DFT results

SrLaPSe [R3m], neutral La-on-Sr antisite, 28-atom cell, from the pure elements by r²SCAN (remark: doubtful) => formation energy -0.43 eV